First-principles data

When CaAgCoCl5 (space group C2/c) is calculated with r2SCAN+U+rVV10, the Co–Cl nearest-neighbor distance is 2.26 Å, the Ag–Cl nearest-neighbor distance is 2.57 Å and the Ca–Cl nearest-neighbor distance is 2.68 Å.
When AmTiSi3O9 (space group P-6c2) is calculated with r2SCAN+U, the Si–O nearest-neighbor distance is 1.61 Å, the Ti–O nearest-neighbor distance is 1.98 Å and the Am–O nearest-neighbor distance is 2.61 Å.
We ran DFT-r2SCAN on Zn5Zr4La (space group P4/mmm, tetragonal) and found that its Zr–Zn nearest-neighbor distance is 2.83 Å and its La–Zn nearest-neighbor distance is 3.25 Å.
We ran DFT-r2SCAN on SrCu2Sb2 (space group C2/m) and found that its dNN(Cu–Cu) is 2.50 Å, its Cu–Sb nearest-neighbor distance is 2.64 Å and its Sr–Sb nearest-neighbor distance is 3.34 Å.
We ran r2SCAN+U on K3NiPd3O8 (space group C2/m) and found that its Pd–O nearest-neighbor distance is 2.02 Å, its Ni–O nearest-neighbor distance is 2.08 Å and its K–O nearest-neighbor distance is 2.55 Å.
We ran DFT-r2SCAN on NiRh4Pt3 (space group I4/mmm) and found that its Ni–Rh nearest-neighbor distance is 2.67 Å, its Rh–Pt nearest-neighbor distance is 2.67 Å and its dNN(Pt–Pt) is 2.70 Å.
When AlInF6 (space group P-31c, trigonal) is calculated with DFT-r2SCAN, the Al–F nearest-neighbor distance is 1.81 Å and the In–F nearest-neighbor distance is 2.08 Å.
When Sr2RaSb2 (space group P-3m1, trigonal) is calculated with r2SCAN+rVV10, the Sr–Sb nearest-neighbor distance is 3.29 Å and the Ra–Sb nearest-neighbor distance is 3.77 Å.
When ScLaAs2 (space group R-3m, rhombohedral) is calculated with DFT-r2SCAN, the Sc–As nearest-neighbor distance is 2.82 Å and the La–As nearest-neighbor distance is 3.04 Å.
When HfPbTl2S4 (space group C2/c, monoclinic) is calculated with r2SCAN+rVV10, the Hf–S nearest-neighbor distance is 2.52 Å, the Pb–S nearest-neighbor distance is 2.92 Å and the Tl–S nearest-neighbor distance is 3.03 Å.
We ran DFT-r2SCAN on Sn3Pd2Ce (space group Pbcm, orthorhombic) and found that its Pd–Sn nearest-neighbor distance is 2.63 Å and its Ce–Pd nearest-neighbor distance is 3.33 Å.
We ran r2SCAN+rVV10 on UTl2Br6 (space group P-1, triclinic) and found that its U–Br nearest-neighbor distance is 2.76 Å and its Tl–Br nearest-neighbor distance is 3.35 Å.
We ran DFT-r2SCAN on W2Fe5SiB2 (space group P4/mbm) and found that its Fe–B nearest-neighbor distance is 2.04 Å, its Fe–Si nearest-neighbor distance is 2.36 Å and its W–B nearest-neighbor distance is 2.42 Å.
When Sn4ZrHf (space group Amm2, orthorhombic) is calculated with DFT-r2SCAN, the dNN(Sn–Sn) is 2.95 Å, the Hf–Sn nearest-neighbor distance is 3.01 Å and the Zr–Sn nearest-neighbor distance is 3.01 Å.
We ran DFT-r2SCAN on AgRuTaO6 (space group P312) and found that its Ru–O nearest-neighbor distance is 1.94 Å, its Ta–O nearest-neighbor distance is 1.98 Å and its Ag–O nearest-neighbor distance is 2.31 Å.
We ran DFT-r2SCAN on Ir5Cr4V (space group P4/mmm, tetragonal) and found that its V–Ir nearest-neighbor distance is 2.63 Å and its Cr–Ir nearest-neighbor distance is 2.66 Å.